DFT results

When a SrO₂(001) [I4/mmm]/ZnO(101̄0) [P6₃mc] junction is calculated with r2SCAN+rVV10, the ideal work of separation is 0.735 J m-2, the closest atomic contact across the interface is 2.12 angstrom and the interfacial dipole energy is -0.904 eV.
When F-43m ZnS(110) on P42/mnm SnO2(100) is calculated with r2SCAN+rVV10 with HSE06 band edges, the valence-band offset (ZnS minus SnO₂) is 2.15 eV and the conduction-band offset (ZnS minus SnO₂) is 2.70 eV.
When a Cs₂S(001) [Pnma]/AgGaS₂(110) [I4̄2d] junction is calculated with r2SCAN+rVV10, the ideal work of separation is 0.697 J m-2, the closest atomic contact across the interface is 2.20 angstrom and the interfacial dipole energy is -2.80 eV.
We ran r2SCAN+rVV10 on I-42m Cu2WS4(001) on I41/a SrWO4(001) and found that its ideal work of separation is 0.408 J m-2, its closest atomic contact across the interface is 3.06 angstrom and its interfacial dipole energy is -0.494 eV.
When a Mo₅Si₃(110) [I4/mcm]/Te(101̄0) [P3₁21] junction is calculated with r2SCAN+rVV10, the closest atomic contact across the interface is 2.64 angstrom and the interfacial dipole energy is 0.0376 eV.
We ran r2SCAN+rVV10 on a LiO(112̄0) [P6₃/mmc]/RbIO₃(112̄0) [R3m] junction, fit 2 and found that its ideal work of separation is 0.727 J m-2, its closest atomic contact across the interface is 1.84 angstrom and its interfacial dipole energy is -0.0885 eV.
We ran r2SCAN+rVV10 on Fm-3m Pt(100) on Pm-3m CsPbCl3(100) and found that its closest atomic contact across the interface is 2.40 angstrom and its interfacial dipole energy is 0.984 eV.
When an Ag(111) [Fm3̄m]/MgAl₂O₄(111) [Fd3̄m] junction, fit 3 is calculated with r2SCAN+rVV10 (remark: this method failed a lab check: work of separation), the ideal work of separation is 1.71 J m-2.